Task: estimate the r2SCAN+rVV10 result for the reaction InCH3(g) → InCH3* (adsorption of a growth species) on clean AlAs(001) with a c(4×4)β surface reconstruction (1.28 nm² cell) (remark: a bond of the slab itself opens).
Answer: change in the cell's outward dipole (with the molecule adsorbed, from the slab before adsorption) 0.05 e Å

Q: What does transition-state theory on PBEsol with r2SCAN+rVV10's prefactor give for a single Mg adatom at a B step (with a triangular microfacet) of Al(111) (remark: the same calculation in r2SCAN+rVV10 missed its lab check on barriers; only a scale, as the barrier is under 3 kT)?
A: The rate constant k(25 °C) per path for terrace hops is 3.5e+11 s⁻¹, the rate constant k(100 °C) per path for terrace hops is 5.3e+11 s⁻¹, the rate constant k(250 °C) per path for terrace hops is 8.4e+11 s⁻¹ and the rate constant k(400 °C) per path for terrace hops is 1.1e+12 s⁻¹.

Q: What does harmonic transition-state theory on RPBE//rev-vdW-DF2 give for *CH3CH2CH3 → *CH3CH2CH2 + *H on Ni2Al3(10-11) (Al-terminated)?
A: The log10 k_b (s⁻¹ per site, unit coverages) at 300 °C is 0.1 and the log10 of the probability of reaction per surface impingement from the gas at 300 °C is -13.6.

Q: What does r2SCAN ΔSCF on r2SCAN+rVV10 geometries give for an N atom (in C6H16NSi; bonded to 2 C and Si) of reacted SiH3(NiPr2) (split into C6H16NSi (on Hf and O) and H (on Hf)) on clean m-HfO2(001) (coverage 0.95 per nm²) (remark: its lab check passed, but had no case like this; the surface is metastable, as it has a lower form; other products may be lower)?
A: The N 1s binding energy (referenced to the vacuum level of the adsorbate-free surface, calibrated to one measured line) is 403.78 eV.

Task: estimate the HSE06 on r2SCAN+rVV10 geometries result for a substrate-free cubic CeO2 film (Fm-3m fluorite phase, (100) orientation, 6 cation layers) (at -2% biaxial strain, bare) (remark: not checked against measurements; the k-mesh can miss a band edge).
Answer: electron affinity (EA) based on the bulk conduction band edge, averaged over the top and bottom surfaces 4.79 eV

Q: What does DFT-r2SCAN give for an O vacancy near the interface of SiO2 on Si(110) (0.7 Å into the amorphous SiO2 from interface 1, total charge 0, reaction: Si-Si + H2 → Si-H + H-Si) (remark: one path at one site in one model; may include a change elsewhere in the stack; not checked against measurements)?
A: The E_IS − E(site⁰) − E(H2, gas) is 0.29 eV, the transition-state energy relative to the isolated neutral site and gas-phase H2 is 1.81 eV and the E_FS relative to neutral site + H2(g) is -0.55 eV.

Task: estimate the PBEsol on HSE06 geometries result for the N_O-Sr_La complex in hexagonal lanthana (charge +3, spin 1/2, on the O site with 4 La at a mean 2.39 Å, about C1 symmetry).
Answer: sum of La atomic spin populations 0.04 electrons, sum of N atomic spin populations 0.52 electrons, sum of O atomic spin populations 0.44 electrons and sum of Sr atomic spin populations 0.00 electrons

Q: What does DFT-r2SCAN give for As in place of Si at the coincidence heterointerface of tetragonal MoSi2(110) and TiN(001) (one solute atom per 1.06 nm², matched at 6:12 surface cells, rotated by 1.7°, TiN strained by 2.7% and -3.8%) (remark: this method missed its lab check; an idealized interface, with no sites tried inside the TiN)?
A: The Rice-Wang strengthening energy per solute atom (positive = strengthening, negative = embrittling), solute remaining on the MoSi2 surface is -0.18 eV and the ΔW_sep/A, solute on the MoSi2 fracture surface is -0.03 J/m2.

Q: What does r2SCAN on HSE06 geometries give for the N_O-Ti_Zr complex in monoclinic zirconium dioxide [P2_1/c] (charge 0, spin 1/2, on the O site with 3 Zr at a mean 2.09 Å, about C1 symmetry, nucleus: O with 1 Ti at 1.86 Å and 2 Zr at 2.15 to 2.22 Å, 2.66 Å from the atom with the most spin) (remark: this charge is never the stable one)?
A: The nuclear quadrupole coupling constant of ¹⁷O is -1.24 MHz and the Voronoi atomic spin population ρ is 0.063 electrons.

Q: What does r2SCAN+rVV10//rev-vdW-DF2 give for the reaction SiH2Cl2* → SiHCl2* + H* on Ni-terminated δ-Ni2Si(100) (axes b < a < c) precovered with 5.7 CO per nm² (1.05 nm² cell) (remark: the same calculation in rev-vdW-DF2 missed its lab check on clean surfaces' barriers; the layer rearranges into a higher form than its reference, and a lower one may exist; an adsorbed state may be short-lived)?
A: The intrinsic activation energy of the surface step, from the adsorbed reactant is 0.04 eV.

Q: What does DFT-r2SCAN give for an O atom (bonded to 2 In and 1 Zn; 3.87 Å from the defect) at an O vacancy (charge +2; the missing O was bonded to 3 In and 1 Zn; nearest metals In at 2.0 Å, Zn at 2.4 Å, In at 2.5 Å, In at 2.6 Å and Zn at 3.2 Å) in non-crystalline In-Zn oxide of metal composition In:Zn = 2:1 (remark: such values missed their lab check; a learned potential made the glass)?
A: The C_Q(¹⁷O) is 4.92 MHz and the η_Q is 0.18.

Task: estimate the LAK on r2SCAN geometries result for an O atom (bonded to 2 In and 2 Zn; 3.07 Å from the defect) at interstitial H (charge -1; as a hydroxyl; nearest metals In at 2.5 Å, In at 2.5 Å, Zn at 2.9 Å, In at 2.9 Å and Zn at 3.0 Å) in amorphous phase of In-Ga-Zn-O with 2:1:3 cation stoichiometry (remark: such values missed their lab check; a learned potential made the glass; metals trap two of the electrons, and in HSE06 such forms are almost never as stable as charge +1; includes a lasting rearrangement of the glass).
Answer: C_Q(¹⁷O) -2.37 MHz